Q: What does r2SCAN give for Nb8 Ni3 Pt1 (I4mm)?
A: The average volume per atom is 16.0 A^3/atom.

Task: estimate the LDA result for a Hg1 S1(100) slab (Pmn21) (15.3 Å film).
Answer: conduction band minimum below the vacuum level 4.91 eV

Task: estimate the MACE-MPA-0 (machine-learned potential) result for a Fe2 Hf3 Si4(010) slab (C2/m) (7.8 Å film).
Answer: specific surface energy 2.05 J/m2

Task: estimate the rMS-RPBEl result for Li incorporated on the Si sublattice (Li(Si)) in Hf1 Ni2 Si2 (I4/mmm) (10% Li).
Answer: mean density of states in a window of roughly ±0.4 eV centred on EF 0.592 states/eV per atom

Q: What does r2SCAN give for Fe4Co3 (I4/mmm)?
A: The net magnetic moment μ is 2.44 Bohr magnetons per atom.

Task: estimate the HSE06 result for a Be2 N2 Sr1(100) slab (I4/mcm) (5.6 Å film).
Answer: computed Eg (direct) 2.285 eV

Q: What does HSE06 give for a F6 Tl2 Zr1(10-10) slab (P-3m1) (21.0 Å film)?
A: The computed Eg (direct) is 6.440 eV.

Task: estimate the SG4 result for the (11-20) surface of InAl4N2P3 (R3m) (5.5 Å film) (remark: doubtful: it includes the strain energy of another functional's geometry).
Answer: specific surface energy 0.90 J/m2

Q: What does r2SCAN give for a Rh1 Sb1(001) slab (Pnma) (15.8 Å film)?
A: The mean density of states in a window of roughly ±0.2 eV centred on EF is 0.388 states/eV per atom.

Task: estimate the TPSS result for a Br3 Cs1 In1(010) slab (P-1) (15.0 Å film).
Answer: IP 5.86 eV

Task: estimate the rev-vdW-DF2 result for an As1 Os1 Zr1(10-10) slab (P-62m) (11.3 Å film) (remark: doubtful: it includes the strain energy of another functional's geometry).
Answer: specific surface energy 2.21 J/m2

Q: What does PBEsol give for a Nb2 Ru1 Ta2(110) slab (I4/mmm) (4.5 Å film)?
A: The mean density of states in a window of roughly ±0.2 eV centred on EF is 1.271 states/eV per atom.